Computed values

Within PBE, a nitrogen atom occupying an oxygen lattice site (N_O) (3-fold site) in M'-yttrium orthotantalate (12.5% N-doped) is found to have a lattice constant a of 5.167 Å, a lattice constant b of 5.558 Å, a lattice constant c of 5.352 Å, a mean distance from the doped site to its nearest neighbour of 1.953 Å and a change in volume per atom of 1.359 %. CsK3S6 in Cm was studied in PET-OMAD-S+D3(BJ) (machine-learned potential), where its elastic Debye temperature equals 227.6 K. Within HSE06, a sheet of Se8Sn3Zr in P-3m1 (1-layer) is found to have a calculated band gap of 0.88 eV. An antimony atom occupying a tin lattice site (Sb_Sn) in Bi3Sn3Th2 in R-3m (1 out of 12) was studied in PBEsol, where its density of states within about 0.4 eV of the Fermi level equals 0.586 states/eV per atom. Within PBEsol, the (0001) surface of Pr2O3 in P-3m1 (5.9 Å film) is found to have a mean distance to the nearest neighbour of 2.341 Å, a distance between the film's outermost nuclei of 4.125 Å and a shortest distance between two atoms of 2.276 Å. As measured, the (111) surface of SrF2 (Fm-3m) has a surface energy of 0.42 J/m² (single crystal, (111) face, cleavage). A (111)-oriented surface of cubic strontium difluoride in Fm-3m (slab thickness = 6.7 Å) was studied in PET-MAD-S 1.6 (machine-learned potential), where its surface energy equals 0.45 J/m2. HfTa2Si6 in C222 was studied in PET-OMAD-S (machine-learned potential), where its energy of formation equals -0.58 eV/atom. A (001) film of silver monochloride (AgCl) (roughly 11 Å in thickness, outermost Ag sites occupied by Na) was studied in PBE+D3, where its electron affinity equals 3.02 eV. CdMgO3Zn in Cm was studied in PBEsol, where its hole mass (harmonic mean over directions) equals 0.549 m_e and its energy of mixing from MgZn2O3 and MgCd2O3 in the Cm structure equals 0.944 meV/atom. Within PET-MAD-S 1.6 (machine-learned potential), a gallium atom occupying a silicon lattice site (Ga_Si) in C3GeSi4 in P-43m (1 out of 32) is found to have a substitution energy of 0.50 eV. A sheet of PtS8SnZr2 in C2/m (1-layer) was studied in PBE+D3(BJ), where its cleavage energy equals 0.40 J/m2. Within r2SCAN, a neutral cobalt-on-titanium antisite defect (Co_Ti) in Co4NbTi in F-43m (24-atom host supercell, chemical potentials taken from the elemental phases) (remark: doubtful: it includes the strain energy of another functional's geometry) is found to have a defect formation energy of 0.59 eV. Sr2VTaO6 in P4/mmm was studied in PBEsol, where its density of states within about 0.4 eV of the Fermi level equals 0.239 states/eV per atom, its spin polarisation near the Fermi level equals 63.94 % and its largest spin moment on one atom equals 1.343 μB. Within SevenNet-l3i5 (machine-learned potential), a sulfur atom occupying a carbon lattice site (S_C) (site 1 of 3) in Al2C3NbTi4 in R3m (1 out of 12) is found to have a substitution energy of 0.12 eV. A (10-10) film of indium mononitride (InN) (roughly 12 Å in thickness, outermost In sites occupied by Al) was studied in PBE, where its ionization energy equals 5.16 eV. Within PBEsol, HfO8Ti2V in Cmm2 is found to have a density of states within about 0.4 eV of the Fermi level of 0.310 states/eV per atom, a spin polarisation near the Fermi level of 86.88 % and a largest spin moment on one atom of 0.715 μB. Within PBE, GeSn in R-3m is found to have a lattice constant a of 4.392 Å and a lattice constant c of 21.52 Å. Within r2SCAN, a substitutional indium dopant (In_Al) in hexagonal close-packed aluminium (2.08% In-doped) (remark: doubtful: the k-mesh, or the interpolation on it, may be too coarse) is found to have a lattice constant a of 2.825 Å, a lattice constant c of 4.674 Å, a mean distance from the doped site to its 12 nearest neighbours of 2.903 Å and a change in volume per atom of 0.993 %. Within HSE06, a (101)-oriented surface of Ba3O6Sc2 in I4/mmm (slab thickness = 12.1 Å) is found to have an ionization energy of 5.03 eV. A neutral oxygen-site vacancy (V_O) (next to 1 Mg and 3 Zn) in MgO2Zn in R3m (+3% biaxial strain in the (0001) plane (cubic {111}), 28-atom supercell, referenced to the pure elements) was studied in PBE, where its defect formation energy equals 4.31 eV. Within HSEsol, a (11-20)-oriented surface of Al4AsP2Sb in R3m (slab thickness = 10.0 Å) is found to have an electron affinity of 4.51 eV. Within r2SCAN, a (11-20)-oriented surface of Al4GaSb5 in R3m (slab thickness = 4.3 Å) is found to have a surface energy of 0.52 J/m2. Bi substituting for Se (next to 3 W) in WMoSe2S2 in P3m1 (1 in 8) was studied in r2SCAN (remark: doubtful: it includes the strain energy of another functional's geometry), where its substitution energy equals 2.62 eV. Within HSE06@PBE, the (100) surface of SnGeO4 in P-421m (6.9 Å film) is found to have a calculated smallest direct gap of 3.424 eV. The (11-20) surface of CdHgSSe in R3m (4.2 Å film) was studied in PET-OMat-S (machine-learned potential), where its surface energy equals 0.16 J/m2. Within r2SCAN, a (10-10)-oriented surface of dialuminum trisulfide (Al2S3) in R-3c (slab thickness = 7.0 Å) is found to have an ionization energy of 6.27 eV. When bulk PbTe (rocksalt, Fm-3m) is measured, the smallest direct gap is 0.32 eV (300 K). A (110)-oriented surface of altaite (lead monotelluride) (slab thickness = 9.2 Å) was studied in vdW-DF2, where its calculated smallest direct gap equals 0.966 eV. Within LDA, a neutral indium self-interstitial (In_i) in GaIn3S6 in R3 (30-atom host supercell, chemical potentials taken from the elemental phases) (remark: doubtful: it includes the strain energy of another functional's geometry) is found to have a defect formation energy of 0.89 eV. A (100) film of tin(IV) oxide (SnO2) (thickness: approx. 12 Å) was studied in WC, where its calculated smallest direct gap equals 1.476 eV. Al8As2N5P in C222 (distant pair) was studied in SCAN (remark: doubtful: it includes the strain energy of another functional's geometry), where its interaction energy of the pair (negative for attraction) equals 0.498 eV. Within BLYP, a (110)-oriented surface of Fe3MnNiPt in P4mm (slab thickness = 5.4 Å) is found to have a work function of 4.12 eV. In the lab, MgO (Fm-3m) shows an ionisation energy of 6.7 eV (MIES). Within PBE, a (11-20)-oriented surface of wurtzite magnesium monoxide in P6_3mc (slab thickness = 5.0 Å) is found to have an ionization energy of 5.35 eV.